We ran DFT (PBEsol) on Nb3W2Mo (P2/m) (+2.25% uniaxial strain along [001]) (remark: without LO-TO splitting) and found that its highest-frequency Γ mode without LO–TO splitting is 246 1/cm.
When MgLu2SnO6 (R-3, no. 148) (keeping the MgLa2SnO6 lattice) is calculated with DD-RSH-CAM, the calculated direct band gap is 6.538 eV.
When ScCoIr2B2 (Cccm, no. 66) (under biaxial strain of -2% in the (010) plane) is calculated with DFT (PBEsol), the near-Fermi-level density of states (DOS, window half-width ≈ 0.4 eV) is 0.456 states/eV per atom, the E_strain is 14.90 meV atom⁻¹ and the average of the two in-plane principal stresses (tension taken as positive) is -10.16 GPa.
We ran AM05 on ordered Hg0.5Zn0.5Te (R3m, no. 160) and found that its calculated band-gap energy is 0.00 eV.